DFT results

r2SCAN meta-GGA predicts that Ba$_{2}$Pt$_{3}$Zn$_{5}$ (space group Ibam) has a volume of 21.0 A^3/atom.